Compound, Symmetry, System, Method, Remark, Electron effective mass m* [mₑ]
C₈H₆Se₂, "P2₁/c, #14", -, GLLB-SC, doubtful, 2.79
GeTiO₃, "P4mm, #99", -, r2SCAN meta-GGA, doubtful, 1.29
Ca₃GeO₅, "P-43m, #215", (001)-plane biaxial strain: -1.5%, HSE06 hybrid DFT, -, 0.42
Cs₂NaGaBr₆, "Fm-3m, #225", using the Cs₂NaInBr₆ cell parameters, DFT (PBEsol), -, 0.32
YAlO₃, "Pnma, #62", -, DFT (PBEsol), -, 1.48
C₂₈H₂₄N₂O₄Te₄, "P-1, #2", -, r²SCAN+D3(BJ), -, 0.85
InAl3PSb3, R3m, -, r2SCAN meta-GGA, -, 0.11
SiS₂, "I4/mcm, #140", using the SiSe₂ cell parameters, PBEsol+D3(BJ)+SOC, -, 0.84
LiCaCl3, Cmc21, -, vdW-DF-C09, -, 1.25
HfSnS₄, "P-3m1, #164", -, r²SCAN+D3(BJ), -, 0.65
MgGeO₃, "P2₁/m, #11", uniaxially strained by -1.5% along [010], rev-vdW-DF2, -, 0.37
CaLaAgSe₃, "P2₁/m, #11", -, WC, -, 0.50
Ba₂ZrTiN₄, "P4mm, #99", -, DFT (PBEsol), -, 0.25
Sc3InAlN5, R3m, -0.75% biaxial strain in the (10-10) plane, DFT (PBEsol), doubtful, 0.44
Tl₂BaCd₂Se₄, "C2/m, #12", -, MGGAC, -, 0.30
ordered Mg₀.₄Hg₀.₆Te, "I-4m2, #119", -, r2SCAN meta-GGA, -, 0.07
C₈H₂₆Al₂N₄, "P-1, #2", under an applied pressure of 6 GPa, GLLB-SC, -, 1.43
Be₂Zn₃S₃Te₂, "R3m, #160", -, r2SCAN meta-GGA, -, 0.24
InGa₄AlAs₆, "Pmm2, #25", -, DFT (PBEsol), -, 0.03
Pb₄CdS₅, "I4, #79", -, r2SCAN meta-GGA, -, 0.23
ordered Si₀.₅Ge₀.₅O₂, "I-4, #82", +1.8% [100]/[001] shear strain, GLLB-SC, -, 0.62
C4Cl6, C2/m, at 1.5 GPa, rVV10, doubtful: two programs disagree under rVV10, 1.44
TiPt₂S₄Te₂, "C2/m, #12", -, MVS, doubtful: the gap is so narrow that the bands may be inverted, 3.32
Na₂InBiI₆, "R3, #146", "biaxially strained by +1% in the (0001) plane, cell otherwise fixed", HSE06 hybrid DFT, "doubtful: the k-points may have missed a band edge, or a crossing of bands", 0.79